RPBE//r2SCAN+rVV10 gives the etch step (*N)2(*NH)Si(OCH3) + HF(g) → (*N)2SiF(OCH3)···*NH2 (HF adding across the Si-N back bond (to *NH)) on β-Si3N4(0001) with 6.0 NH2 and 6.0 NH per nm² (1.50 nm² cell) (remark: r2SCAN+rVV10 missed its lab check on barriers) an activation energy from the adsorbed state of 1.68 eV.
RPBE//rev-vdW-DF2 predicts that a SiH3Cl adsorbate on Si-terminated NbSi2(10-12) bearing 16.9 Nb atoms nm⁻² (cell cross-section 1.53 nm^2) (remark: the same calculation in rev-vdW-DF2 missed its lab check on clean surfaces; an adsorbed state may be short-lived; it may split as it lands; the layer has a lower arrangement that the search missed; the layer is metastable) has an E_ads (negative if bound) of -1.92 eV.
ωB97X-D3(BJ) predicts that the transition state of the gas-phase protolysis MoH2Cp2 + (CH3)3CNH2 → MoH((CH3)3CNH)Cp2 + H2 (on the singlet potential energy surface) has a forming H–H bond length of 1.67 Å and a Mayer BO (H-H, forming) of 0.15.
r2SCAN+rVV10 on r2SCAN geometries gives an extra Ag atom in amorphous SiBCN with 8% H (mean over cells' lowest sites) (remark: not checked against measurements; the glass is a bond-switching model; the guest binds to a flaw of the glass in some cells; a charge between them is left out, as it didn't stay on the guest) a (+/−) thermodynamic transition level above the valence band edge of 1.05 eV.
HSE06 predicts that a Si vacancy with 3 added H atoms near the Si3N4/Si(001) interface (distance from interface 1 into the Si: 1.2 Å) (remark: one site in one model) has a net spin polarization N↑ − N↓ in charge state 0 of 1 μ_B and a maximum Hirshfeld spin moment on a single atom (Si), charge state 0 of 0.49 μ_B.
r2SCAN ΔSCF on r2SCAN+rVV10 geometries gives a surface Ti atom (bonded to 5 N, and to N of the adsorbate; level with the adsorbate-free surface's top heavy atom; one of 3 alike) beside the adsorbed product of the step Ta(NtBu)(NEt2)3 → Ta(NtBu)(NEt2)2* + NEt2* on bare TiN(100) (coverage 0.86 per nm²) (remark: its lab check passed, but had no case like this; its calibration, in a metal, may not carry over; the product may have lower forms) a Ti 2p3/2 core-level binding energy relative to EF (calibrated against one experimental peak) of 454.90 eV.
HSE06 on r2SCAN geometries gives an O atom (bonded to 2 In and 2 Zn; 3.30 Å from the defect) at an O vacancy holding one H (charge -1; as H on metal; the missing O was bonded to 1 In and 3 Zn; nearest metals In at 1.6 Å, Zn at 2.0 Å, Zn at 2.0 Å, Zn at 2.2 Å and Zn at 3.1 Å) in a-In–Ga–Zn–O with cation ratio In:Ga:Zn = 2:1:3 (remark: such values missed their lab check; a learned potential made the glass; it may ionize in a larger cell; metals trap two of the electrons, and in HSE06 such forms are almost never as stable as charge +1; the sign means little, as η is near 1) a ¹⁷O quadrupolar coupling constant C_Q of -2.57 MHz.
HSE06 predicts that a silver-for-magnesium substitution (Ag_Mg) in magnesium oxide (#225) (spin-polarized, total moment 1 μB at charge state 0 and 0 μB at charge state -1) (remark: such barriers missed their lab check, and real ones can be far lower) has a classical electron capture barrier at charge 0 from the configuration coordinate diagram of 1.12 eV, an Eb (Marcus), electron capture, q = 0 of 1.34 eV and a Marcus barrier for hole capture in charge state -1 of 0.37 eV.
r2SCAN + T-matrix and Boltzmann transport predicts that a lanthanum-for-boron substitution (La_B) in boron nitride (#216) (defects of charge +2, ignoring scattering from mobile carriers) (remark: this method missed its lab check on dopants that give free carriers; the defect's scattering is probably a little low) has a concentration of defects at which the phonon thermal conductivity at room temperature falls by 10% of 2e+18 per cm³ and a concentration of defects at which the phonon thermal conductivity at room temperature falls by 50% of 3.5e+19 per cm³.
r2SCAN ΔSCF gives an O atom (neighbours Zn at 1.95 Å (which has 3 O), Zn at 1.97 Å (4 O), Zn at 2.02 Å (4 O), Zn at 2.02 Å (4 O); 2.99 Å from the defect) at an O vacancy (charge 0; the missing O was bonded to 2 Ga and 1 Zn; nearest metals Ga at 1.5 Å, Ga at 1.5 Å, Zn at 2.1 Å, Zn at 3.0 Å and Zn at 3.4 Å) in amorphous Ga-Zn oxide (Ga:Zn = 1:5) (remark: not checked against measurements; a learned potential made the glass) an O 1s core-level binding energy shift relative to the O average in the defect-free film of 0.13 eV.
r2SCAN with a full core hole predicts that an O atom (neighbours Ga at 1.77 Å (which has 4 O), Ga at 1.79 Å (4 O)) in amorphous In-Ga oxide (In:Ga = 1:1) (defect-free, quenched sample 8, 1 eV broadening, energy scale calibrated to ZnO's measured peak) (remark: such values missed their lab check; a learned potential made the glass) has an E_onset (O K-edge, σ = 0.25 Mb) of 531.78 eV, a spectral centroid Ec of the oxygen K-edge absorption in the range 528 to 548 eV of 538.53 eV, a photon energy of the 1st of 2 absorption maxima at the oxygen K edge of 536.1 eV and an energy of the 2nd of 2 peaks in the O K-edge XANES of 539.6 eV.
r2SCAN+rVV10//rev-vdW-DF2 predicts that CH3 on Me-amd-precovered Al/Ni-terminated NiAl(110) (3.0 Me-amd/nm²) (1.64 nm² cell, Me-amd: N,N'-dimethylacetamidinate) (remark: the same calculation in rev-vdW-DF2 missed its lab check on clean surfaces) has an E_ads (negative if bound) of -1.64 eV.
PBEsol on HSE06 geometries predicts that a pair made of an oxygen self-interstitial and an yttrium-for-aluminum substitution (O_i–Y_Al) in alpha-aluminum oxide (charge +2, spin 1, about C1 symmetry, nucleus: O with 3 Al at 1.80 to 1.89 Å and 1 Y at 2.21 Å, 2.16 Å from the atom with the most spin) has an isotropic hyperfine interaction with the oxygen-17 nucleus of -17.7 MHz, an axial component of the ¹⁷O hyperfine tensor, (A∥ − A_iso)/2 of -18.3 MHz, an e²qQ/h for ¹⁷O of 2.76 MHz and a net unpaired spin inside the atomic Voronoi polyhedron of 0.227 electrons.
HSE06-D3(BJ)//r2SCAN+rVV10 gives the reaction SiH2Cl* → SiH2* + Cl* (decomposition of an adsorbed fragment; the group's Cl moves to a surface Si atom that is three or more bonds from its site, and its Si atom bonds to a surface Si atom that is two bonds from its site) at the two atoms of one dimer (Si-SiH2Cl and Si-Cl) on otherwise clean Si(001)-2×1 with an in-plane strain of +1.5% (periodic surface cell, 2.44 nm²) (remark: not checked against measurements; a state with two lone dangling bonds may have a lower, spin-polarized form; the reference surface relaxed to a lower form) an energy of reaction of -0.49 eV.
BEEF-vdW on rev-vdW-DF2 geometries gives an ordered monolayer of the carboxylic acid C19H38O2 (R-COOH → RCOO* + ½ H2, R = octadecyl) on bare Nb(110) (4.34 molecules per nm², 1 per cell) (remark: not checked against measurements; a carboxylate has bent over, and binds through its carbon too) a SAM formation energy per molecule vs the unfunctionalized surface and gas-phase precursor (negative if exothermic) of -3.88 eV.
r²SCAN predicts that a pair made of a nickel monovacancy and carbon at an interstitial site (V_Ni–C_i) in dinickel silicide (#62) (4c-site Ni vacancy, first neighbor Si at 2.32 Å) has an Ω_rel (supercell size: 192 sites) of 5.4 Å³, a distance from the point-defect atom to the closest silicon atom of 1.78 Å, an offset of the C atom from the centre of the vacant lattice site of 1.71 Å and a QTAIM charge of the C defect atom of -1.98 e.
r2SCAN+rVV10 predicts that a Pt monomer on Ir(100) has a nearest-neighbor Ir distance at the lowest-energy site of 2.60 Å, a height above the topmost atom of the clean surface at the most stable adsorption site of 1.76 Å, a Bader charge in the most favourable adsorption site of -0.18 e and an adatom local spin magnetic moment, magnitude, by Hirshfeld analysis at the energetically most favorable site of 0.00 μ_B.
DD-PBE0 on HSE06 geometries predicts that C on Si's site next to a vacancy of Si in 3C-SiC (F-43m) (3C polytype, charge -1, spin 3/2, about Cs symmetry, nucleus: Si with 4 C at 1.83 to 1.91 Å, 5.13 Å from the atom with the most spin) has a net unpaired spin inside the atomic Voronoi polyhedron of 0.007 electrons.
r2SCAN+rVV10 gives the reaction As4(g) → As4* (adsorption of a growth species) on pristine AlAs(110) (slab area 1.36 nm² per cell) a change in the cell's outward dipole (with the molecule adsorbed, from the slab before adsorption) of 0.30 e Å.
LAK on r2SCAN geometries gives an In atom (bonded to 4 O; to 5 O without the defect; 2.55 Å from the defect) at an O vacancy (charge +2; the missing O was bonded to 4 In; nearest metals In at 2.1 Å, In at 2.2 Å, In at 2.5 Å, In at 2.6 Å and Zn at 3.4 Å) in a-In–Ga–Zn–O with cation ratio In:Ga:Zn = 10:1:1 (remark: such values missed their lab check, which had only other elements; a learned potential made the glass) a C_Q (e²qQ/h) of ¹¹⁵In of 135 MHz.
RPBE//rev-vdW-DF2 predicts that RhCl(CO)2(ads) → Rh(CO)2(ads) + Cl(ads) on Rh(111) at a C2H5 precoverage of 5.0 nm⁻² (cell cross-section 1.01 nm^2) (remark: the layer rearranges into a higher form than its reference, and a lower one may exist) has an activation barrier relative to the adsorbed reactant of 0.12 eV.
r²SCAN predicts that a pair made of a nitrogen-for-oxygen substitution and a nitrogen-for-oxygen substitution (N_O–N_O) in tetragonal germania (charge -1, C1 symmetry, local vibrational mode: the highest of 2) (remark: its lab check passed, but had no case like this) has a harmonic wavenumber ν̃ of 952 cm^-1, a vibrational frequency in the harmonic approximation with both defect N atoms labeled as ¹⁵N rather than ¹⁴N of 926 cm^-1 and a harmonic LVM frequency (one oxygen close to the defect as ¹⁸O instead of ¹⁶O) of 947 cm^-1.
DD-r2SCAN predicts that an oxygen self-interstitial (O_i) in cubic yttria (#206) (total magnetic moment 0 μB for q = 0 and 1 μB for q = -1, metastable configuration at q = 0) (remark: one charge is never the lowest (negative U)) has a (0/−) thermodynamic transition level above the valence band edge of 2.87 eV and a (0/−) thermodynamic transition level below the conduction band edge of 3.95 eV.
HSE06-D3(BJ)//r2SCAN+rVV10 gives the etch step (*Ge)GeF3 + HF(g) → *GeH + GeF4(g) (HF breaking the last Ge-Ge back bond; once the site has reacted with 2 F2) on fluorine-terminated germanium (110) with one Ge-F bond per top-layer atom (supercell cross-section 1.36 nm²) (remark: r2SCAN+rVV10 missed its lab check on barriers; may include the relief of strain in an etched pit; other bonds change too) a reverse activation energy relative to the adsorbed products of 2.61 eV.